DFT results

| compound | symmetry | method | result |
|---|---|---|---|
| half-Heusler MnNiSb | F-43m | DFT-r2SCAN | elastic stiffness constant C11 179 GPa; elastic stiffness constant C12 77.1 GPa; elastic stiffness constant C44 60.2 GPa |
| (O2)Sb(Cl2)F6 | P-1 | r2SCAN+rVV10 | elastic stiffness constant C11 23.2 GPa; elastic stiffness constant C12 12.2 GPa; elastic stiffness constant C13 10.4 GPa; elastic stiffness constant C22 24.3 GPa; elastic stiffness constant C23 15.4 GPa; elastic stiffness constant C33 15.7 GPa |
| Ca2GaGeP | P2_1/m | r2SCAN+rVV10 | elastic stiffness constant C44 25.3 GPa; elastic stiffness constant C55 18.3 GPa; elastic stiffness constant C66 31.7 GPa; elastic stiffness constant C15 10.5 GPa; elastic stiffness constant C25 1.4 GPa; elastic stiffness constant C35 3.5 GPa |
| LiRuO2 | Pnnm | DFT-r2SCAN | elastic stiffness constant C44 90.2 GPa; elastic stiffness constant C55 103 GPa; elastic stiffness constant C66 156 GPa |
| PZO | Pba2 | DFT-r2SCAN | elastic stiffness constant C11 185 GPa; elastic stiffness constant C12 72.4 GPa; elastic stiffness constant C13 99.2 GPa; elastic stiffness constant C22 219 GPa; elastic stiffness constant C23 84.4 GPa; elastic stiffness constant C33 178 GPa |
| Cd2SeS | P-4m2 | r2SCAN+rVV10 | elastic stiffness constant C11 84.5 GPa; elastic stiffness constant C12 37.8 GPa; elastic stiffness constant C13 52.8 GPa; elastic stiffness constant C33 69.0 GPa; elastic stiffness constant C44 22.4 GPa; elastic stiffness constant C66 8.2 GPa |
| Ta2WGe6 | C222 | DFT-r2SCAN | elastic stiffness constant C11 309 GPa; elastic stiffness constant C12 80.1 GPa; elastic stiffness constant C13 88.0 GPa; elastic stiffness constant C22 296 GPa; elastic stiffness constant C23 97.2 GPa; elastic stiffness constant C33 425 GPa |
| K2MnV2O7 | P-42_1m | r2SCAN+U | elastic stiffness constant C11 73.5 GPa; elastic stiffness constant C12 39.5 GPa; elastic stiffness constant C13 25.9 GPa; elastic stiffness constant C33 42.7 GPa; elastic stiffness constant C44 15.1 GPa; elastic stiffness constant C66 22.2 GPa |